First-principles data

Within SevenNet-0 (machine-learned potential), intermetallic ScPtAu2 (P4/mmm) (constrained to the ScPtPd2 lattice) is found to have an incompressibility of 220 GPa.
Within r2SCAN, F6GeMn (P-1) is found to have an incompressibility of 24 GPa.
zinc tin mercury sulfide (Zn3SnHg2S6) (P1) was studied in HSE06, where its incompressibility equals 59 GPa.
intermetallic MgIr2Sn2 (P-3m1) was studied in PBEsol, where its incompressibility equals 139 GPa.